Simulation summary

Ti₃Re₂NiCu₃ (space group #107) by DFT-r2SCAN → net spin moment 0.00 Bohr magnetons per atom
Ni2RhAu2Zn3Ga (space group I4mm) by DFT-r2SCAN → net spin moment 0.00 Bohr magnetons per atom
LiAlSi₂N₄ (space group #7) by DFT-r2SCAN → net spin moment 0.00 Bohr magnetons per atom
Ti9GeS16 (space group P-3m1) by DFT-r2SCAN → net spin moment 0.00 Bohr magnetons per atom
Ag₁₆Cd₇MoSi₈Te₈Se₂₄ (space group #8) by r2SCAN+rVV10 → net spin moment 0.00 Bohr magnetons per atom
Pt₄Si (space group #65) by DFT (LDA) → net spin moment 0.00 Bohr magnetons per atom
ScGa3O6 (space group R3) by PBE0 → net spin moment 0.00 Bohr magnetons per atom
ordered Mg₀.₅Zn₀.₅SiN₂ (space group #7) by DFT-r2SCAN → net spin moment 0.00 Bohr magnetons per atom